First-principles data

compound, case, method, remark, initial-state chemical shift of the Ga 1s binding energy from its mean in the defect-free film [eV], initial-state Ga 1s core-level binding energy shift relative to the same atom in the defect-free structure [eV]
"InGaZnO4 (amorphous, low density, 5.53 g/cm³)", "Ga atom (bonded to 4 O; 3.69 Å from the defect) at an O vacancy holding one H (charge +1; as H on metal; the missing O was bonded to 3 In and 1 Zn; nearest metals In at 1.8 Å, In at 2.5 Å, In at 2.8 Å, In at 2.9 Å and Zn at 3.0 Å)", r2SCAN, "not checked against measurements; a learned potential made the glass; without the cell's charged background, about 0.2 eV higher per unit of positive charge; with the core hole its sign may differ", 0.02, 0.13